Computed values

With PET-OMat-S (machine-learned potential), we obtain for Ta$_{2}$Nb$_{3}$N$_{5}$ (P$\bar{6}$m2) (-1.5% (0001) biaxial strain) an energy relative to the unstrained cell of 12.14 meV/atom and a mean in-plane stress, positive in tension of -11.94 GPa. Calculations on tantalum pentoxide (Ta$_{2}$O$_{5}$) (Pmmn) (+0.75% (001) biaxial strain) with DFT (PBE) (remark: doubtful: it includes the strain energy of another functional's geometry) yield an energy relative to the unstrained cell of -8.468 meV/atom. Calculations on In3GaSb4 (Cm) (-0.5% biaxial strain in the (001) plane) with DFT (PBE) yield an energy relative to the unstrained cell of 0.340 meV/atom and a mean in-plane stress, positive in tension of -0.315 GPa. With DFT-LDA, we obtain for GeSc2Se2Te2 (I-4m2) (-1.2% biaxial strain in the (001) plane) an energy relative to the unstrained cell of 3.830 meV/atom and a mean in-plane stress, positive in tension of -2.150 GPa. Calculations on V2AlC MAX phase (P63/mmc) (+3% uniaxial strain along [0001]) with PET-OMat-S (machine-learned potential) yield an energy relative to the unstrained cell of 8.674 meV/atom and a uniaxial stress, positive in tension of 7.940 GPa. Calculations on IrCoAl2 (P4/mmm) (+2% uniaxial strain along [110], other dimensions held) with MACE-MPA-0 (machine-learned potential) yield an energy relative to the unstrained cell of 5.737 meV/atom and a uniaxial stress, positive in tension of 7.020 GPa. With DFT (PBE), we obtain for tetragonal NaBiF₂Br₂ (P4mm, #99) (-1% biaxial strain in the (001) plane) an energy relative to the unstrained cell of 0.711 meV/atom and a mean in-plane stress, positive in tension of -0.489 GPa. With LAK, we obtain for a 2D sheet of Sb$_{2}$Se$_{2}$Te (isotropic in-plane strain of -1.5%) an energy relative to the unstrained cell of 3.938 meV/atom and a mean in-plane stress, positive in tension of -1.381 N/m. With PW91, we obtain for MgZnO$_{2}$ (Cm) (+1.5% [001] uniaxial strain) (remark: doubtful: it includes the strain energy of another functional's geometry) an energy relative to the unstrained cell of 0.888 meV/atom. With r²SCAN+D3(BJ), we obtain for NaSr2LaTi4O12 (P-42m) (-1.6% biaxial strain in the (001) plane) an energy relative to the unstrained cell of 6.467 meV/atom and a mean in-plane stress, positive in tension of -5.659 GPa. With DFT (PBE), we obtain for InGaPAs (P3m1) (under biaxial strain of +3% in the (0001) plane, other dimensions fixed) an energy relative to the unstrained cell of 18.21 meV/atom and a mean in-plane stress, positive in tension of 3.689 GPa. Calculations on In$_{4}$P$_{2}$AsSb (P$\bar{4}$m2) (under biaxial strain of +1.5% in the (001) plane, other dimensions fixed) with DFT (PBEsol) yield an energy relative to the unstrained cell of 4.710 meV/atom and a mean in-plane stress, positive in tension of 1.740 GPa. Calculations on SnHf3O8 (P3m1) (+0.5% biaxial strain in the (0001) plane) with CHGNet 0.3.0+D3(BJ) (machine-learned potential) yield an energy relative to the unstrained cell of 0.328 meV/atom and a mean in-plane stress, positive in tension of 0.316 GPa. With PET-OMat-S (machine-learned potential), we obtain for CrNbS4 (Cmmm) (-1.5% biaxial strain in the (001) plane) an energy relative to the unstrained cell of 4.559 meV/atom and a mean in-plane stress, positive in tension of -2.581 GPa. With MACE-MPA-0 (machine-learned potential), we obtain for TaNb$_{2}$MoCo$_{8}$ (R3m) (under biaxial strain of +2% in the (0001) plane, other dimensions fixed) an energy relative to the unstrained cell of 15.08 meV/atom and a mean in-plane stress, positive in tension of 9.173 GPa. Calculations on high tridymite (silica) (strained +2.25% in shear between [0001] and [1$\bar{1}$00]) with Vashishta (force field) yield an energy relative to the unstrained cell of 0.565 meV/atom and a shear stress of 0.466 GPa. With DFT (PBEsol), we obtain for a 2D sheet of zirconium disulfide (ZrS$_{2}$) (uniaxially strained in-plane by +4.8%, normal to a shortest lattice vector, remaining dimensions unchanged) an energy relative to the unstrained cell of 19.77 meV/atom and a uniaxial stress, positive in tension of 3.385 N/m. Calculations on ZrTa$_{2}$ (I4/mmm) (-1.5% [001] uniaxial strain) with PET-MAD-S 1.6 (machine-learned potential) yield an energy relative to the unstrained cell of 0.729 meV/atom and a uniaxial stress, positive in tension of -0.799 GPa. Calculations on 413 MAX phase Ti$_{4}$AlN$_{3}$ (+1.2% [11$\bar{2}$0] uniaxial strain) with DFT (PBE) yield an energy relative to the unstrained cell of 1.618 meV/atom and a uniaxial stress, positive in tension of 4.056 GPa. With MACE-MPA-0 (machine-learned potential), we obtain for NaCd (Pmmn) (+2.4% uniaxial deformation along [100], cell otherwise fixed) (remark: doubtful: it relaxed to a cell whose proportions differ from the given one's by over 8%) an energy relative to the unstrained cell of 0.877 meV/atom and a uniaxial stress, positive in tension of 0.437 GPa. With DFT (PBEsol), we obtain for Y3Sc4GaN8 (Pmmm) (-1% uniaxial strain along [100]) an energy relative to the unstrained cell of 1.278 meV/atom and a uniaxial stress, positive in tension of -3.364 GPa. Calculations on Ga$_{6}$AlSb$_{7}$ (Imm2) (+0.5% (001) biaxial strain) with r2SCAN meta-GGA yield an energy relative to the unstrained cell of 0.362 meV/atom and a mean in-plane stress, positive in tension of 0.449 GPa. With DFT-LDA, we obtain for CdO (F-43m) (-0.75% biaxial strain in the (001) plane) an energy relative to the unstrained cell of 0.165 meV/atom and a mean in-plane stress, positive in tension of -0.247 GPa. Calculations on Ga$_{4}$PAs$_{3}$ (Pc) (+3% (010) biaxial strain) with DFT (PBEsol) yield an energy relative to the unstrained cell of 18.33 meV/atom and a mean in-plane stress, positive in tension of 4.396 GPa.